hexagonal NaSc2S3 (P63/mmc) by linear response in r2SCAN => electron-phonon interaction constant λ 0.37
rhombohedral V5Al2C3 (R-3m) by linear response in r2SCAN => electron-phonon interaction constant λ 0.29
NbCuSi (Pnma), spin-orbit: if heavy by linear response in r2SCAN => electron-phonon interaction constant λ 0.08
GaAl3 (Pm-3m) by linear response in r2SCAN => electron-phonon interaction constant λ 0.534